Cu (Fm-3m), Ag-F pair (Ag on Cu's site and F on Cu's site), 108-site supercell, 3.02 Å apart, on lattice sites 3.57 Å apart, sharing 4 host neighbours
functional: PBEsol on rescaled r²SCAN geometries
remark: the same calculation in r2SCAN missed its lab check on indium's pairs in Cu and Ag
binding energy (positive for attraction): 0.009 eV

one Al atom on free-standing pristine monolayer h-BN, at 2% biaxial tension
functional: r²SCAN+rVV10
remark: this method missed its lab check
binding strength at the deepest site, measured from the isolated atom (positive if bound): 0.33 eV
transition-state energy for penetration relative to the free atom: 5.23 eV
energy change on moving one Al atom from the bulk to its most stable site: 3.41 eV
energy relative to bulk Al at the transition state for passing through: 8.97 eV

one Bi atom on a free-standing pristine MoTe₂ monolayer with the trigonal prismatic 1H structure
functional: HSE06+rVV10 on r²SCAN+rVV10 geometries
remark: the same calculation in r2SCAN+rVV10 missed its lab check
binding strength at the deepest site, measured from the isolated atom (positive if bound): 0.47 eV
transition-state energy for penetration relative to the free atom: 2.24 eV

one Ca atom on free-standing monolayer h-BN with a four-atom hole (one B and its three neighbours)
functional: HSE06+rVV10 on r²SCAN+rVV10 geometries
remark: the same calculation in r2SCAN+rVV10 missed its lab check
binding strength at the deepest site, measured from the isolated atom (positive if bound): 0.99 eV
transition-state energy for penetration relative to the free atom: -0.64 eV
energy at the most stable site relative to an adatom on the pristine sheet: -0.77 eV
transition-state energy of through-layer migration, adatom on the pristine layer as reference: -0.42 eV

one Bi atom on suspended single-layer 1T-SnS₂ with a closest-spaced pair of V_S, one per face
functional: r²SCAN+rVV10
remark: this method missed its lab check
binding strength at the deepest site, measured from the isolated atom (positive if bound): 1.95 eV
transition-state energy for penetration relative to the free atom: 0.12 eV
energy change on moving one Bi atom from the bulk to its most stable site: 0.60 eV
energy relative to bulk Bi at the transition state for passing through: 2.66 eV
energy at the most stable site relative to an adatom on the pristine sheet: -1.21 eV
transition-state energy of through-layer migration, adatom on the pristine layer as reference: 0.86 eV

single Co atom on Te-deficient freestanding monolayer 1H-MoTe₂, one Te atom removed from the top surface
functional: rev-vdW-DF2 on r²SCAN+rVV10 geometries
remark: the same calculation in r2SCAN+rVV10 missed its lab check
binding strength at the deepest site, measured from the isolated atom (positive if bound): 4.49 eV
transition-state energy for penetration relative to the free atom: -1.61 eV
energy at the most stable site relative to an adatom on the pristine sheet: -2.13 eV
transition-state energy of through-layer migration, adatom on the pristine layer as reference: 0.75 eV

single Al atom on free-standing ML 1H-WSe₂ with one empty Se column
functional: HSE06+rVV10 on r²SCAN+rVV10 geometries
remark: the same calculation in r2SCAN+rVV10 missed its lab check
binding strength at the deepest site, measured from the isolated atom (positive if bound): 2.49 eV
transition-state energy for penetration relative to the free atom: -0.62 eV
energy at the most stable site relative to an adatom on the pristine sheet: -1.45 eV
transition-state energy of through-layer migration, adatom on the pristine layer as reference: 0.42 eV

single Cs atom on unsupported graphene with a six-carbon pore, one hexagon in size, whose 6 pore-edge atoms are substituted by O
functional: rev-vdW-DF2 on r²SCAN+rVV10 geometries
remark: the same calculation in r2SCAN+rVV10 missed its lab check
binding strength at the deepest site, measured from the isolated atom (positive if bound): 2.13 eV
transition-state energy for penetration relative to the free atom: -1.78 eV
energy at the most stable site relative to an adatom on the pristine sheet: -0.60 eV
transition-state energy of through-layer migration, adatom on the pristine layer as reference: -0.25 eV

one Zn atom on free-standing monolayer 1H-MoS2 with two S vacancies, one in each face and as close as they can be
functional: r²SCAN+rVV10
remark: this method missed its lab check
binding strength at the deepest site, measured from the isolated atom (positive if bound): 0.64 eV
transition-state energy for penetration relative to the free atom: 2.19 eV
energy change on moving one Zn atom from the bulk to its most stable site: 1.05 eV
energy relative to bulk Zn at the transition state for passing through: 3.87 eV
energy at the most stable site relative to an adatom on the pristine sheet: -0.45 eV
transition-state energy of through-layer migration, adatom on the pristine layer as reference: 2.38 eV

one Sb atom on a perfect InSe monolayer without a substrate
functional: RPBE on r²SCAN+rVV10 geometries
remark: the same calculation in r2SCAN+rVV10 missed its lab check
binding strength at the deepest site, measured from the isolated atom (positive if bound): -0.09 eV
transition-state energy for penetration relative to the free atom: 1.50 eV

isolated magnesium atom on a free-standing hexagonal BN monolayer with a single boron vacancy
functional: HSE06+rVV10 on r²SCAN+rVV10 geometries
remark: the same calculation in r2SCAN+rVV10 missed its lab check
binding strength at the deepest site, measured from the isolated atom (positive if bound): 6.00 eV
transition-state energy for penetration relative to the free atom: -4.65 eV
energy at the most stable site relative to an adatom on the pristine sheet: -5.84 eV
transition-state energy of through-layer migration, adatom on the pristine layer as reference: -4.49 eV

one Pd atom on free-standing monolayer h-BN with a four-atom hole (one N and its three neighbours)
functional: rev-vdW-DF2 on r²SCAN+rVV10 geometries
remark: the same calculation in r2SCAN+rVV10 missed its lab check
binding strength at the deepest site, measured from the isolated atom (positive if bound): 4.92 eV
energy at the most stable site relative to an adatom on the pristine sheet: -3.81 eV

Cu (single atom) / free-standing pristine 1L 1T-TiS₂
functional: rev-vdW-DF2 on r²SCAN+rVV10 geometries
remark: the same calculation in r2SCAN+rVV10 missed its lab check
binding strength at the deepest site, measured from the isolated atom (positive if bound): 3.11 eV
transition-state energy for penetration relative to the free atom: -1.12 eV

one Pt atom on suspended single-layer 1H-WSe₂ with a vacancy cluster of one W plus three nearest-neighbour Se atoms, cut from the top face
functional: r²SCAN+rVV10
remark: this method missed its lab check
binding strength at the deepest site, measured from the isolated atom (positive if bound): 6.71 eV
energy change on moving one Pt atom from the bulk to its most stable site: -0.60 eV
energy at the most stable site relative to an adatom on the pristine sheet: -4.02 eV

one Ru atom on free-standing monolayer h-BN with a six-atom hole (one ring) whose 6 rim atoms each carry one H
functional: RPBE on r²SCAN+rVV10 geometries
remark: the same calculation in r2SCAN+rVV10 missed its lab check; a lower site may be missing; the atom pulls one of the sheet's from its place; a lower state that displaces an atom of the sheet isn't counted
binding strength at the deepest site, measured from the isolated atom (positive if bound): 1.31 eV
energy at the most stable site relative to an adatom on the pristine sheet: -0.96 eV

one Ni atom on free-standing pristine monolayer 1H-MoS2, at 2% biaxial tension
functional: r²SCAN+rVV10
remark: this method missed its lab check
binding strength at the deepest site, measured from the isolated atom (positive if bound): 3.35 eV
transition-state energy for penetration relative to the free atom: -0.62 eV
energy change on moving one Ni atom from the bulk to its most stable site: 1.49 eV
energy relative to bulk Ni at the transition state for passing through: 4.22 eV

lone hafnium adatom on suspended monolayer 1H-TaS₂ with a tantalum monovacancy
functional: RPBE on rev-vdW-DF2 geometries
remark: the same calculation in r2SCAN+rVV10 missed its lab check
binding strength at the deepest site, measured from the isolated atom (positive if bound): 11.80 eV
transition-state energy for penetration relative to the free atom: -8.07 eV
energy at the most stable site relative to an adatom on the pristine sheet: -5.51 eV
transition-state energy of through-layer migration, adatom on the pristine layer as reference: -1.77 eV

one Ag atom on free-standing pristine monolayer 1H-WSe2
functional: rev-vdW-DF2 on r²SCAN+rVV10 geometries
remark: the same calculation in r2SCAN+rVV10 missed its lab check
binding strength at the deepest site, measured from the isolated atom (positive if bound): 0.58 eV
transition-state energy for penetration relative to the free atom: 4.16 eV

copper dialuminide (I4/mcm, no. 140), H-N interstitial pair, θ phase, 96-site supercell, H–N distance 2.94 Å, no common host neighbours, H coordinated by 2 Al and N by 4 Al
functional: DFT (r2SCAN)
remark: not checked against measurements
binding energy (positive for attraction): 0.134 eV

one Zn atom on suspended single-layer 1T-PtS₂ with a closest-spaced pair of V_S, one per face
functional: r²SCAN+rVV10
remark: this method missed its lab check; the empty opening is metastable
binding strength at the deepest site, measured from the isolated atom (positive if bound): 2.07 eV
transition-state energy for penetration relative to the free atom: -1.04 eV
energy change on moving one Zn atom from the bulk to its most stable site: -0.38 eV
energy relative to bulk Zn at the transition state for passing through: 0.64 eV
energy at the most stable site relative to an adatom on the pristine sheet: -0.96 eV
transition-state energy of through-layer migration, adatom on the pristine layer as reference: 0.07 eV

one Ga atom on a free-standing 1H-MoSe₂ monolayer with an Se tetravacancy, two adjacent sites vacant in both the top and bottom faces
functional: r²SCAN+rVV10
remark: this method missed its lab check
binding strength at the deepest site, measured from the isolated atom (positive if bound): 3.31 eV
transition-state energy for penetration relative to the free atom: -3.19 eV
energy change on moving one Ga atom from the bulk to its most stable site: -0.28 eV
energy relative to bulk Ga at the transition state for passing through: -0.16 eV
energy at the most stable site relative to an adatom on the pristine sheet: -2.07 eV
transition-state energy of through-layer migration, adatom on the pristine layer as reference: -1.94 eV

one Ta atom on free-standing monolayer 1H-MoS₂ with O substituting both S atoms of one column
functional: rev-vdW-DF2 on r²SCAN+rVV10 geometries
remark: the same calculation in r2SCAN+rVV10 missed its lab check; a lower state that displaces an atom of the sheet isn't counted
binding strength at the deepest site, measured from the isolated atom (positive if bound): 5.41 eV
energy at the most stable site relative to an adatom on the pristine sheet: -2.24 eV

one Au adatom on free-standing monolayer 1H-MoS₂ with one Mo replaced by Re
functional: HSE06+rVV10 on r²SCAN+rVV10 geometries
remark: the same calculation in r2SCAN+rVV10 missed its lab check
binding strength at the deepest site, measured from the isolated atom (positive if bound): 1.10 eV
transition-state energy for penetration relative to the free atom: 3.62 eV
energy at the most stable site relative to an adatom on the pristine sheet: -0.30 eV
transition-state energy of through-layer migration, adatom on the pristine layer as reference: 4.42 eV

one Ag atom on suspended single-layer 1H-MoS₂ with a vacancy cluster of one Mo plus three nearest-neighbour S atoms, cut from the top face
functional: RPBE on r²SCAN+rVV10 geometries
remark: the same calculation in r2SCAN+rVV10 missed its lab check
binding strength at the deepest site, measured from the isolated atom (positive if bound): 1.48 eV
transition-state energy for penetration relative to the free atom: -1.04 eV
energy at the most stable site relative to an adatom on the pristine sheet: -1.32 eV
transition-state energy of through-layer migration, adatom on the pristine layer as reference: -0.88 eV